crystal	symmetry	system	theory	remark	average inverse relaxation time for phonon-defect scattering at 2 THz (force-constant change ΔK only) [ns⁻¹]	average inverse relaxation time for phonon-defect scattering at 3 THz (force-constant change ΔK only) [ns⁻¹]	average inverse relaxation time for phonon-defect scattering at 4 THz (force-constant change ΔK only) [ns⁻¹]	average inverse relaxation time for phonon-defect scattering at 6 THz (force-constant change ΔK only) [ns⁻¹]	average inverse relaxation time for phonon-defect scattering at 8 THz (force-constant change ΔK only) [ns⁻¹]	average inverse relaxation time for phonon-defect scattering at 12 THz (force-constant change ΔK only) [ns⁻¹]
3C-SiC	#216	Cd-on-Si substitution, 1E20 defects/cc, defect charge -2, free-carrier scattering off	r²SCAN + T-matrix and Boltzmann transport	this method missed its lab check on dopants that give free carriers; the defect's scattering is probably a little low	0.057	0.30	1.3	24	140	73